Computed values

| formula | case | method | remark | harmonic frequency [cm^-1] |
|---|---|---|---|---|
| OH-terminated α-cristobalite SiO₂(101) with 4.9 single Si-OH groups per nm² | band of the scissor of OH2 bonded to La (one mode per cell) at the reacting site before the step La-O-H* + HfCl4 → La-O-HfCl3* + HCl (earlier: LaCp3 binds at O-H and loses Cp as CpH, then H2O replaces the grafted group's Cp with OH, releasing CpH (twice)), cell covering 1.6 square nanometres | rev-vdW-DF2 | such values missed their lab check in r2SCAN+rVV10; other bonds also changed, which the equation doesn't show | 1606 |